DFT results

Formula  Symmetry  Case  Method  Result
monoclinic LiLu₂NbO₆  P2₁/c, monoclinic  -1.6% isotropic strain within the (010) plane  DFT-r2SCAN  me* 1.24 mₑ
cubic SbAuF₆  Fm-3m, cubic  -  DFT-HSE06  computed band gap Eg 1.85 eV